Calculated properties

Compound & Symmetry & Theory & Result \\
\hline
kesterite Cu₂ZnGeS₄ & #82 & PBE & magnetic moment 0.00 μB per atom \\
Li₃Mg₂Ti₂B₂ & #187 & r2SCAN & volume 16.5 Å³ per atom \\